Computed values

HfSnO₄ (space group Cmmm) | DFT (PBE) | lowest optical phonon at the zone centre (negative if imaginary) 117.2 cm⁻¹ | mean electronic relative permittivity 4.527
Pt₄GeSi (space group P6̄m2) | PET-OMat-S (machine-learned potential) | lowest optical phonon at the zone centre (negative if imaginary) -150.0 cm⁻¹
TaNbO₄ (space group P4̄2₁m) | PET-OMat-S (machine-learned potential) | lowest optical phonon at the zone centre (negative if imaginary) 109.6 cm⁻¹
AgY3S3TeSe (space group P-6) | SevenNet-0 (machine-learned potential) | lowest optical phonon at the zone centre (negative if imaginary) 25.74 cm⁻¹
AlBNSb (space group P-6m2) | r2SCAN+D3(BJ) | lowest optical phonon at the zone centre (negative if imaginary) -220.6 cm⁻¹
PbCo₂CO (space group Fmmm) | PET-OMat-S (machine-learned potential) (remark: doubtful: it relaxed to a cell whose proportions differ from the given one's by over 8%) | lowest optical phonon at the zone centre (negative if imaginary) -79.23 cm⁻¹
MnCuTe₂ (space group P3̄m1) | PET-OMat-S (machine-learned potential) | lowest optical phonon at the zone centre (negative if imaginary) 69.52 cm⁻¹
Ga₂AlN₂Sb (space group P3m1) | PET-MAD-S 1.6 (machine-learned potential) | lowest optical phonon at the zone centre (negative if imaginary) 48.82 cm⁻¹
KGaGeO4 (space group P63) | DFT (PBEsol) | lowest optical phonon at the zone centre (negative if imaginary) -71.90 cm⁻¹ | mean electronic relative permittivity 2.908 | long-wavelength refractive index (mean over directions) 1.705 | birefringence (extraordinary less ordinary index) -0.016
InAuO (space group P4/mmm) | DFT (PBE) | lowest optical phonon at the zone centre (negative if imaginary) -42.33 cm⁻¹
Cs₂RbGe₃I₉ (space group P3̄m1) | PET-OMAD-S (machine-learned potential) | lowest optical phonon at the zone centre (negative if imaginary) -74.24 cm⁻¹
Mg₂Cu₃Au (space group R3̄m) | DFT (PBE) (remark: doubtful) | lowest optical phonon at the zone centre (negative if imaginary) 69.90 cm⁻¹
Ca2OsH6 (space group Fm-3m) | DFT (PBEsol) | lowest optical phonon at the zone centre (negative if imaginary) 172.7 cm⁻¹ | mean electronic relative permittivity 4.748
Mg₃HgSe₄ (space group Pm) | PET-OMat-S+D3(BJ) (machine-learned potential) | lowest optical phonon at the zone centre (negative if imaginary) 24.47 cm⁻¹
L10 TiGa (space group P4/mmm), +2.4% uniaxial strain along [001], other dimensions held | DFT (r2SCAN) | lowest optical phonon at the zone centre (negative if imaginary) 189.9 cm⁻¹
alpha-MgH₂ (space group P4₂/mnm) | DFT (r2SCAN) | lowest optical phonon at the zone centre (negative if imaginary) 196.5 cm⁻¹ | mean electronic relative permittivity 3.631
IrCo₃Si₄ (space group Pm) | PET-OMat-S (machine-learned potential) | lowest optical phonon at the zone centre (negative if imaginary) 132.1 cm⁻¹
PbBiO₂Cl (space group Cmcm) | DFT (PBEsol) | lowest optical phonon at the zone centre (negative if imaginary) 69.26 cm⁻¹ | mean electronic relative permittivity 5.968 | long-wavelength refractive index (mean over directions) 2.443
In₄SbP₃ (space group P4̄3m), (001) in-plane biaxial strain of +0.8% | PET-OMat-S (machine-learned potential) | lowest optical phonon at the zone centre (negative if imaginary) 56.07 cm⁻¹
W₃Re (space group Immm), +1.5% strain applied along the [001] axis | MACE-MPA-0 (machine-learned potential) | lowest optical phonon at the zone centre (negative if imaginary) 96.19 cm⁻¹
wurtzite InP (space group P6₃mc) | DFT (PBE) | lowest optical phonon at the zone centre (negative if imaginary) 53.70 cm⁻¹
Na₂CoGaO₄ (space group C2/m), +0.8% strain applied along the [010] axis | DFT (PBEsol) | lowest optical phonon at the zone centre (negative if imaginary) 177.6 cm⁻¹
InAlB2N4 (space group R3m) | PET-OMAD-S (machine-learned potential) | lowest optical phonon at the zone centre (negative if imaginary) 95.82 cm⁻¹
GaAs (space group P63/mmc) | DFT (PBEsol) | lowest optical phonon at the zone centre (negative if imaginary) 91.89 cm⁻¹
PtZnSeTe (space group P4/mmm) | PET-OMAD-S (machine-learned potential) | lowest optical phonon at the zone centre (negative if imaginary) -52.35 cm⁻¹
TiWCB (space group R3m) | PET-MAD-S 1.6 (machine-learned potential) | lowest optical phonon at the zone centre (negative if imaginary) 142.2 cm⁻¹
β-SiC, -1.2% strain applied along the [001] axis | MACE-MPA-0 (machine-learned potential) | lowest optical phonon at the zone centre (negative if imaginary) 747.3 cm⁻¹
Na2Te (space group Fm-3m), +2.4% uniaxial strain along [111] | PW91 | lowest optical phonon at the zone centre (negative if imaginary) 121.1 cm⁻¹ | mean electronic relative permittivity 4.279
OsMnCoSi (space group F4̄3m) | MACE-MPA-0 (machine-learned potential) | lowest optical phonon at the zone centre (negative if imaginary) 190.7 cm⁻¹
wurtzite CdTe (space group P63mc) | DFT (PBE) | lowest optical phonon at the zone centre (negative if imaginary) 29.71 cm⁻¹
Cd₂SeTe (space group P3m1) | PBE+D3(BJ) | lowest optical phonon at the zone centre (negative if imaginary) 26.04 cm⁻¹
RhCo₃ (space group Pm3̄m) | PET-OMat-S (machine-learned potential) | lowest optical phonon at the zone centre (negative if imaginary) 125.5 cm⁻¹